Computed values

Crystal	Space group	Case	Theory	Hole conductivity effective mass (directional harmonic mean) [mₑ]
I6 Pb2 Sn1	P3m1, no. 156	+4.5% (0001) biaxial strain, out-of-plane dimension fixed	MS2	2.041